First-principles data

NiInCu<sub>2</sub> (space group I-4m2) / GGA-PBEsol / lowest optical phonon at the zone centre (negative if imaginary) 128.9 cm⁻¹ / resistivity from phonons at 300 K (in the basal plane) 6.353 μΩ cm / resistivity from phonons at 300 K (along c) 5.257 μΩ cm / electron-phonon coupling constant λ 0.233 / electrons' mean free path at 300 K 13.38 nm
Sc<sub>2</sub>HfTe<sub>4</sub> (space group Cmmm), (001) biaxial strain, ε = +2% / GGA-PBEsol / volume 27 Å³ per atom
Si<sub>5</sub>GeSn<sub>4</sub> (space group R3m), 2 GPa / GGA-PBEsol / volume 25 Å³ per atom
K2InLiTeSe (space group I212121) / r²SCAN / lowest optical phonon at the zone centre (negative if imaginary) -109.7 cm⁻¹